Simulation summary

Crystal & Space group & Theory & Density [g/cm³] & Mean distance to the nearest neighbour [Å] & Lattice constant a [Å] & Lattice constant c [Å] & Mean distance from Zn to its 4 nearest neighbours [Å] & Mean distance from Mg to its 4 nearest neighbours [Å] \\
\hline
Cd$_{4}$MgZnSe$_{2}$Te$_{4}$ & No. 156 & DFT-PBEsol & 5.477 & 2.670 & 4.421 & 21.63 & 2.660 & 2.623 \\